First-principles data

1. SnGeSeTe (space group P21/m), uniaxial [010] strain of +2%, laterally clamped: r2SCAN+rVV10 strain energy 2.440 meV atom⁻¹, uniaxial normal stress (compression negative) 1.363 GPa
2. Ga5InSb6 (space group R3), biaxially strained by -1% in the (0001) plane: PET-OMAD-S (machine-learned potential) (remark: without LO-TO splitting) top zone-centre optical mode 218 cm-1
3. Al5N3P2 (space group R-3m): DFT (PBEsol) N(E) within ~0.2 eV of EF 0.177 states/eV per atom
4. AgLiTe (space group Pnma), on the lattice of NaLiTe: r2SCAN meta-GGA average nearest-neighbor distance ⟨dNN⟩ 2.773 Å, average Ag-site bond length (16 nearest neighbors) 3.617 Å
5. kesterite SnCu2BeS4: r2SCAN+SOC volume 18.4 Å^3/atom
6. HfZr3CN3 (space group P4mm): MACE-MPA-0 (machine-learned potential) volume 12.3 Å^3/atom
7. NbTa2AsP2 (space group Amm2), under uniaxial strain of -2% in the [001] direction: MACE-MPA-0 (machine-learned potential) strain energy 4.635 meV atom⁻¹, uniaxial normal stress (compression negative) -4.660 GPa
8. PtSr4 (space group P2/m), at the lattice parameters of Ba4Pt: r2SCAN meta-GGA (remark: without LO-TO splitting) top zone-centre optical mode 114 cm-1
9. Zn2Be2TeS3 (space group Cm): r2SCAN meta-GGA ε∞ (isotropic average) 5.848, long-wavelength index of refraction (isotropic average) 2.418
10. Be3HgS2Se2 (space group Pmm2), biaxially strained by +0.8% in the (001) plane: r2SCAN meta-GGA volume 18.5 Å^3/atom
11. HgBe3S4 (space group P-43m): DFT (PBEsol) CBM effective mass 0.21 mₑ
12. MgCaSe2 (space group R3m): HSE06 hybrid DFT computed VBM–CBM gap 3.07 eV